Simulation summary

α-cristobalite SiO2(101) with a single-silanol density of 4.9 nm⁻², reaction O-Si(OH)(OEt)2* + H2O → O-Si(OH)2(OEt)* + EtOH (co-reactant's ligand exchange; following O-H* + Si(OEt)4 → O-Si(OEt)3* + EtOH and then O-Si(OEt)3* + H2O → O-Si(OH)(OEt)2* + EtOH; the grafted Si is bonded to one O of the surface), calculated in a cell of 1.63 square nanometers by rev-vdW-DF2//r2SCAN+rVV10 (remark: not checked against measurements) => ΔE_ads of the pre-reaction complex (negative when bound) -0.75 eV, ΔE from infinitely separated reactants to infinitely separated products 0.32 eV, final-state energy with the by-product desorbed, referenced to the isolated reactants (best site found) 0.13 eV, ΔE_rxn from separated reactants to products still adsorbed on the surface -0.65 eV, E_des of the gas-phase product 0.98 eV
(0001) face of β-Si3N4 bearing 6.0 NH2 and 6.0 NH per 100 Å², reaction N-H* + ZrCp(NMe2)3 → N-Zr(NMe2)3* + CpH (first ligand exchange), calculated in a cell of 1.50 square nanometers by HSE06-D3(BJ)//r2SCAN+rVV10 (remark: not checked against measurements) => ΔE_ads of the pre-reaction complex (negative when bound) -0.86 eV, ΔE from infinitely separated reactants to infinitely separated products 0.32 eV, final-state energy with the by-product desorbed, referenced to the isolated reactants (best site found) 0.15 eV, ΔE_rxn from separated reactants to products still adsorbed on the surface 0.16 eV, E_des of the gas-phase product 0.15 eV
Si(100)-(2×1), with one H on each dimer atom, reaction Si-H* + FeCp2 → Si-Fe(C5H5)* + CpH (ligand exchange on a hydrogen-ended surface), 1.18 nm² cell by RPBE//r2SCAN+rVV10 (remark: not checked against measurements) => adsorption energy of the reactant before it reacts (negative values mean binding) 0.31 eV, reaction energy to the adsorbed product state, referenced to the separated reactants, before desorption 2.81 eV
H-terminated Ge(110) (one H per surface Ge atom), etch step (*Ge)(*GeH)2Ge(OCH3) + HF(g) → (*Ge)(*GeH)GeF(OCH3) + *GeH2 (HF breaking the Ge-Ge chain bond), computational cell spanning 1.36 nm² in the surface plane by HSE06-D3(BJ)//r2SCAN+rVV10 with a ωB97M-V cluster correction (remark: not checked against measurements) => ΔE_ads prior to reaction (< 0 when bound) -0.43 eV, energy of the product state with respect to the non-interacting reactants 0.58 eV